Within r²SCAN + Landauer transport, Mo at the Σ11 [1-10] symmetric tilt grain boundary with (113) boundary plane in fcc Cu (substituting for Cu, 4.72 solute atoms per nm²) (remark: this method missed its lab check on pure metals' clean boundaries; what a magnetic solute adds depends strongly on the functional; the functionals differ on the solute's moment; may not be converged) is found to have a specific resistance of one spin channel alone (spin up) of 2.41 fΩ m² and a specific resistance of one spin channel alone (spin down) of 1.94 fΩ m².